Simulation summary

crystal  symmetry  system  method  remark  result
baddeleyite (zirconium(IV) oxide)  -  Au substituting for Zr (AuZr), net spin 0 μB at charge -1 and 1 μB at charge -2  DFT-HSE06  the host also self-traps holes; such barriers missed their lab check, and real ones can be far lower  Eb,p (classical, CC diagram, q = -2 before capture) 0.94 eV; Marcus hole-capture barrier, q = -2 0.74 eV
anatase titanium(IV) oxide  I4_1/amd  Co substituting for Ti (CoTi), net spin 3 μB at charge 0 and 4 μB at charge -1, in a metastable form at charge 0  HISS  the same atoms are lower as another defect; the carrier changes its orbital on the way; the host also self-traps holes; from an extrapolated curve; such barriers missed their lab check, and real ones can be far lower  Eb,p (classical, CC diagram, q = -1 before capture) 0.00 eV
4H-carborundum  -  C–Cl defect pair (C_i–Cl_C), on the hexagonal site of C, net spin 0 μB at charge +1 and 1 μB at charge 0, in a metastable form at charge +1  HISS  it has rearranged away from the named sites; from an extrapolated curve; such barriers missed their lab check, and real ones can be far lower  classical barrier for electron capture at charge state +1 (configuration-coordinate diagram) 0.09 eV
ordered Hf0.5Zr0.5O2  Pc  vacancy–Sc defect pair (VO–ScHf), on the O site with 2 Hf + 1 Zr neighbours at a mean 2.11 Å, net spin 0 μB at charge +1 and 1 μB at charge 0  DFT-HSE06  from an extrapolated curve; such barriers missed their lab check, and real ones can be far lower  classical barrier for electron capture at charge state +1 (configuration-coordinate diagram) 0.06 eV